With vdW-DF, we obtain for Au substituting for Cu in T′-La2CuO4 (I4/mmm) (1 in 5) (remark: doubtful: the average over energy may be far from the value at the Fermi level itself, and can even change the other way) a density of states within about 0.4 eV of the Fermi energy of 0.160 states/eV per atom. Calculations on a sheet of AsSeCl (C2/m) (3 layers) with HSE06+D3 yield a computed minimum direct energy gap of 1.830 eV and a reciprocal of the direction-averaged inverse hole effective mass of 0.693 m_0. With hybrid DFT (HSE06), we obtain for KNa₂SbCl₆ (R3, no. 146) a computed maximum gap around the Fermi energy of 4.532 eV and a computed ε(lowest unoccupied) − ε(highest occupied) of 4.532 eV. With DFT (r2SCAN), we obtain for ordered Ta₀.₅Nb₀.₅P (C2, no. 5) a lattice parameter a of 4.710 Å, a unit-cell parameter b of 11.43 Å and a unit-cell parameter c of 7.445 Å.